DFT results

DFT (r2SCAN) gives CaIn$_2$BaCl$_6$ (R3) a formation energy from the elements of -2.0 eV per atom.
DFT-PBEsol gives Sc3ZnC (Cmcm) a formation energy from the elements of -0.4 eV per atom.
MACE-MPA-0 (machine-learned potential) predicts that BiGaO2S (P4mm) has a formation energy from the elements of -1.3 eV per atom.
DFT (r2SCAN) predicts that Ru$_3$PtPdNi$_7$ (Pmmm) (remark: doubtful: it includes the strain energy of another functional's geometry) has a formation energy from the elements of 0.2 eV per atom.
SevenNet-0 (machine-learned potential) gives Li$_2$Ga$_2$O$_3$Te (C2) a formation energy from the elements of -1.6 eV per atom.
hybrid DFT (HSE06) gives Ga$_2$AlN$_2$As (P3m1) (remark: doubtful: it includes the strain energy of another functional's geometry) a formation energy from the elements of -0.4 eV per atom.
RPA@r2SCAN gives ScRu2P2 (I4/mmm) a formation energy from the elements of -0.9 eV per atom.
MS-B86bl gives PbBi$_2$S$_4$ (Cmcm) (remark: doubtful: it includes the strain energy of another functional's geometry) a formation energy from the elements of -0.3 eV per atom.
DFT (r2SCAN) predicts that IrPd2Ge4 (P-1) has a formation energy from the elements of -0.3 eV per atom.
DFT-PBEsol gives TaCo$_2$Pd (Pmmn) a formation energy from the elements of -0.2 eV per atom.
MACE-MPA-0 (machine-learned potential) predicts that LaScO2Se (Cmcm) has a formation energy from the elements of -3.1 eV per atom.
PET-OMat-S (machine-learned potential) predicts that CuAg$_3$Au$_3$In$_3$ (P3m1) has a formation energy from the elements of -0.1 eV per atom.
r2SCAN+rVV10 gives MnFe3Co3 (Fmm2) (remark: doubtful: it includes the strain energy of another functional's geometry) a formation energy from the elements of -0.1 eV per atom.
r2SCAN+rVV10 gives NbCo$_4$Al$_3$ (I4/mmm) a formation energy from the elements of -0.5 eV per atom.
PET-OMat-S (machine-learned potential) predicts that KCo$_2$S$_2$ (I4/mmm) (remark: doubtful: it relaxed to a cell whose proportions differ from the given one's by over 8%) has a formation energy from the elements of -0.6 eV per atom.
OFR2 gives SrPd$_2$GaAl (I$\bar{4}$m2) a formation energy from the elements of -0.7 eV per atom.
MACE-MPA-0 (machine-learned potential) gives RbMoBr$_6$ (R$\bar{3}$m) a formation energy from the elements of -1.0 eV per atom.
DFT-PBEsol gives Fr$_9$Bi$_2$Sb (Immm) a formation energy from the elements of -0.3 eV per atom.
hybrid DFT (HSE06) predicts that Y$_2$TiMoCSi$_2$ (P1) (remark: doubtful: it includes the strain energy of another functional's geometry) has a formation energy from the elements of -0.7 eV per atom.
DFT (LDA) gives Hf$_2$PtS$_6$ (P$\bar{3}$m1) (remark: doubtful: it includes the strain energy of another functional's geometry) a formation energy from the elements of -1.3 eV per atom.
DFT-PBEsol predicts that Pb$_5$TaSb$_3$O$_{15}$ (P3m1) has a formation energy from the elements of -1.6 eV per atom.
r2SCAN+D3(BJ)-ATM gives C10F8 (P21/c) a formation energy from the elements of -0.9 eV per atom.
MACE-MPA-0 (machine-learned potential) predicts that Sr2CdPBi (P21/m) has a formation energy from the elements of -0.8 eV per atom.
rVV10 gives Bi2Y2Te3S3 (Pm) a formation energy from the elements of -1.0 eV per atom.
hybrid DFT (HSE06) predicts that Zr$_3$Ni$_2$Si$_3$Ge (Cm) has a formation energy from the elements of -0.9 eV per atom.
SCAN predicts that BaLaTi$_2$O$_6$ (P4/mmm) (remark: doubtful: it includes the strain energy of another functional's geometry) has a formation energy from the elements of -3.6 eV per atom.
SevenNet-0 (machine-learned potential) predicts that Na2Ge4O9 (Pca21) has a formation energy from the elements of -1.7 eV per atom.
OFR2 predicts that Fe5Co3B8 (Cm) (remark: doubtful: it includes the strain energy of another functional's geometry) has a formation energy from the elements of -0.3 eV per atom.
rSCAN gives ordered Mg$_{0.5}$Zn$_{0.5}$S (P3m1) a formation energy from the elements of -1.3 eV per atom.
DFT-PBEsol gives Na2H4InO4F (P4/nmm) a formation energy from the elements of -1.5 eV per atom.
r2SCAN+D3(BJ) gives trigonal silver fulminate (AgNCO) (R$\bar{3}$) a formation energy from the elements of 0.3 eV per atom.
hybrid DFT (HSE06) predicts that CdHgZn$_2$S$_4$ (Ama2) has a formation energy from the elements of -0.7 eV per atom.